{"formula": "zircon-type HfSiO4", "case": "H–B complex (H_i–B_Si), charge +1, spin 1/2, about C1 symmetry, nucleus: B with 4 O at 1.41 to 1.58 Å, part of the defect, 1.55 Å from the atom with the most spin", "xc": "HSE06", "remark": "in a test radical the isotropic part was over 25% off the all-electron value", "isotropic ¹¹B hyperfine coupling a [MHz]": -19.2, "axial ¹¹B hyperfine coupling b (A∥ = a + 2b) [MHz]": 3.39}
{"formula": "Al2O3 on GaN(0001)", "case": "Al atom (bonded to 4 O at 1.76 to 1.80 Å; 2.5 Å from the defect's centre; 1.6 Å into the amorphous Al2O3 from the interface at the N face (000-1) of GaN) at an N vacancy (charge +1; 0.9 Å into the GaN from the interface at the N face (000-1) of GaN) in a stack", "xc": "r2SCAN ΔSCF on HSE06 geometries", "remark": "atoms' shifts narrowly missed their lab check; one small model of the interface; the glass has partly ordered; the frozen core made Al's shifts 12% off in test molecules", "core-level Al 2p binding-energy shift (relative to the same atom without the defect) [eV]": 0.72}